Simulation summary

Q: What does DFT-r2SCAN give for monoclinic TiNb2Os3 in #10?
A: The E_f is -0.4 eV atom⁻¹.

Task: estimate the DFT-PBE result for hexagonal Nd5Sb3 in #193.
Answer: E_f -1.0 eV atom⁻¹